1. PdZn5 (Cmmm): DFT (r2SCAN) interband contribution to ε2 at 3 eV 9.8, interband contribution to ε2 at 5 eV 5.8